Calculated properties

An In atom (with a share of the trapped electrons; neighbours O at 2.08, 2.16, 2.16 and 2.51 Å; nearest metal Ga at 2.71 Å; 1.9 Å from the defect) at an O vacancy (charge 0; the missing O was bonded to 2 In and 2 Ga; nearest metals In at 1.9 Å, Ga at 1.9 Å, Ga at 2.4 Å, In at 2.4 Å and In at 3.6 Å) in amorphous In-Ga-Zn-O (In:Ga:Zn = 2:3:1) was studied in HSE06 ΔSCF on r2SCAN geometries (remark: not checked against measurements; a learned potential made the glass), where its ΔBE(In 3d) relative to the In mean in the defect-free film equals -0.71 eV.
Within TASK, V_O near the a-HfO₂/1L-WSe₂ interface (3.2 Å from interface 1 in a-HfO₂, coordinated by 3 Hf) (remark: one site in one model; shallow levels aren't counted; a nearby site is lower; a lower state of another sort isn't counted; the defect moves or rebonds away from this site; a lower structure may be missing) is found to have a most stable charge state from VBM to CBM of ML WSe₂ of 2 e.
Within CCSD(T)//ωB97X-D3(BJ), the gas-phase dissociation Zr(MeCp)(OMe) → Zr(OMe) + MeCp (remark: not checked against measurements) is found to have a ΔE_diss(0 K) of 4.42 eV.
a free-standing (101) film of 6 cation layers cut from tetragonal (P42/nmc) ZrO2 (indexed on a 3.6 × 3.6 × 5.2 Å cell, with 2 H2O taken up on each face per 45 Å² cell) was studied in one-shot HSE06 on r2SCAN+rVV10 orbitals and geometries (remark: not checked against measurements), where its relative energy ΔE taking the bulk m-phase (P21/c) and isolated H₂O at 0 K as zero equals 167.7 meV per cation and its relative energy of the parent bulk polymorph, referenced to bulk monoclinic P21/c equals 96.6 meV per cation.
The band of the symmetric C-H stretch of CH3 bonded to two Al (one mode per cell) at the reacting site after the step O-SiMe3* + Al2Me6 → O-Al2Me5* + SiMe4 (earlier: SiMe3(NMe2) binds at O-H and loses NMe2 as HNMe2) on α-cristobalite SiO2(101) with 4.9 single silanols per nm² (1.6 nm² cell) was studied in rev-vdW-DF2 (remark: such values missed their lab check in r2SCAN+rVV10; the product may have lower forms), where its harmonic vibrational wavenumber ν̃ equals 2896 cm⁻¹.
the gas-phase dissociation Cr(CO)4(NCMe)⁺ → Cr(CO)3(NCMe)⁺ (rearranged) + CO (NCMe: acetonitrile) was studied in ωB97M-V//ωB97X-D3(BJ) (remark: not checked against measurements; far from the other functionals; the double hybrid and the other functionals disagree; a ground state's spin is unsure), where its energy of dissociation at 0 K equals 0.49 eV.
An Y_Mo center in MoN (Pnma) was studied in optB86b-vdW on r2SCAN geometries (remark: not checked against measurements; the perfect host can distort, which makes this less sure), where its Y impurity formation energy, referenced to bulk Y and bulk Mo equals -0.98 eV.
The (Mg_Al–Li_Al) defect complex in AlN (lowest formation energy configuration for each q) was studied in DFT-HSE06 (remark: the spin is unsure; not checked against measurements), where its V_rel (q = 0) equals 9.3 Å3, its rate of change of formation energy with (001) in-plane biaxial tensile strain at charge 0 equals -242 meV/%, its strain derivative of the defect formation energy for uniaxial stress along [100] (tensile strain positive), charge state 0, minimum over defect orientations equals -86 meV/% and its maximum ∂E_form/∂ε over orientations, uniaxial tension along [100] with lateral relaxation, charge state 0 equals -85 meV/%.